First-principles data

We ran HSE06 (partly with r²SCAN force constants) + T-matrix and Boltzmann transport on N on P's site in zinc-blende AlP [F-43m] (neutral, 1e20 defects/cm³) (remark: the same calculation in r2SCAN missed its lab check) and found that its average phonon-defect scattering rate at 1 THz due to the mass difference only is 0.013 ns⁻¹, its average phonon-defect scattering rate at 1.5 THz due to the mass difference only is 0.068 ns⁻¹, its average phonon-defect scattering rate at 2 THz due to the mass difference only is 0.23 ns⁻¹, its average phonon-defect scattering rate at 3 THz due to the mass difference only is 1.5 ns⁻¹, its average phonon-defect scattering rate at 4 THz due to the mass difference only is 7.2 ns⁻¹ and its average phonon-defect scattering rate at 6 THz due to the mass difference only is 20 ns⁻¹.